orthorhombic Ca2Al2O5 in Ima2, no. 46 by DFT-r2SCAN (remark: without LO-TO splitting) -> highest Γ-point phonon frequency 824 cm⁻¹
trigonal LiSrAsO4 in P31c, no. 159 by DFT-r2SCAN (remark: without LO-TO splitting) -> highest Γ-point phonon frequency 909 cm⁻¹